Computed values

| Compound | Symmetry | Method | Remark | Result |
|---|---|---|---|---|
| CaAg2AlS4 | I-42m | r2SCAN | metallic, and in good metals electrons carry most of the heat | bulk/shear modulus ratio 3.20; longitudinal speed of sound 4.53 km/s; vt 2.13 km/s; average sound speed v_avg 2.39 km/s; Debye temperature (ΘD) 259 K; minimum lattice thermal conductivity 0.65 W/(m K) |
| Cs4TiS4 | P42/nmc | r2SCAN+rVV10 | - | electron band mass 9.50 m₀ |